DFT results

r²SCAN run on Sc3MgHf2 (P4/mmm, #123) finished: states at the Fermi level = 1.03 per eV per atom
r²SCAN run on ScMn5Al7 (Imm2) finished: elastic constant (C44) = 58.3 GPa, elastic constant (C55) = 64.1 GPa, elastic constant (C66) = 63.8 GPa
r2SCAN+U shifted to the HSE06 gap run on CoRuO4 (P21/c, #14) finished: refractive index at long wavelengths = 3.52, electronic permittivity = 12.4, refractive index at 589 nm = 4.43, birefringence at long wavelengths = 0.059, birefringence at 589 nm = 0.514, onset of direct absorption at 1 per μm = 1.70 eV
r2SCAN+rVV10 run on NaIn2NpCl6 (C2/m, #12) finished: site moments (Np) = 3.66 μB
r2SCAN+rVV10 run on AlSb (F-43m) finished: mean Bader basin volume (Al) = 10.2 Å³, mean Bader basin volume (Sb) = 48.2 Å³
HSE run on La4PtS7 (C2/m) finished: theoretical band gap = 0.30 eV
r²SCAN run on Sc5Sb4Se (Immm, #71) finished: elastic constant (C44) = 32.4 GPa, elastic constant (C55) = 68.6 GPa, elastic constant (C66) = 33.4 GPa
r²SCAN run on Ti3NbSn2N2 (P3m1, #156) finished: theoretical band gap with spin-orbit coupling = 0.00 eV
r²SCAN run on ScCrIr2Sb2 (Pmn21, #31), 121Sb Mössbauer spectroscopy finished: mean isomer shift against InSb = 2.24 mm/s
r2SCAN+rVV10 shifted to the HSE06 gap run on K3ReS4 (Cmc21, #36) finished: theoretical onset above band gap = 0.12 eV, onset of direct absorption at 10 per μm = 1.91 eV, direct absorption at 589 nm = 18 per μm, efficiency of an ideal solar cell 0.5 μm thick by direct absorption = 21.7 %
r2SCAN shifted to the HSE06 gap run on SrLaAlS4 (P21/m, #11) finished: refractive index at long wavelengths = 2.26, electronic permittivity = 5.11, refractive index at 589 nm = 2.36, birefringence at long wavelengths = 0.048, birefringence at 589 nm = 0.042, Abbe number = 17
r²SCAN run on Sc2ZrCo9 (R-3m, #166) finished: nearest neighbours (Co–Co) = 2.40 Å, nearest neighbours (Sc–Co) = 2.78 Å, nearest neighbours (Zr–Co) = 2.79 Å
r2SCAN+rVV10 run on La3Ce2ThP6 (C2/m, #12) finished: net moment = 0.15 μB per atom
r2SCAN+U run on NaCoFeF6 (P-31c, #163) finished: mean Bader charge (Na) = 0.92 e, mean Bader charge (Co) = 1.55 e, mean Bader charge (Fe) = 2.14 e, mean Bader charge (F) = -0.77 e
r2SCAN+rVV10 run on OsF7 (osmium heptafluoride) (P-1, #2) finished: cohesive energy with spin-orbit coupling = 3.55 eV/atom
r2SCAN with spin–orbit coupling run on LiTl3Mo2O8 (P63mc, #186) finished: valence spin splitting = 0.00 meV, conduction spin splitting = 92 meV